Simulation summary

compound  system  functional  remark  log₁₀ of the uptake selectivity ratio, TiSi2(001) over SiO2, at 250 °C  log₁₀ of the uptake selectivity ratio, TiSi2(001) over SiO2, at 350 °C
bare TiSi2(001) (C54 phase) vs OH-terminated amorphous SiO2 (4.1 groups/nm²)  initial uptake of (ethylcyclopentadienyl)(pyrrolyl)ruthenium with no inhibitor, precursor at 10 Pa  transition-state theory on rev-vdW-DF2//r2SCAN+rVV10 (no better than guessing on published processes)  this method missed its lab check on sticking probabilities; first steps on ideal surfaces, not a film's selectivity; one patch of a glass that a learned potential made; the slab has a lower form; this approach missed its lab check on selectivity; uptake on SiO2 is rough; uptake on TiSi2(001) may be too high  5.6  4.8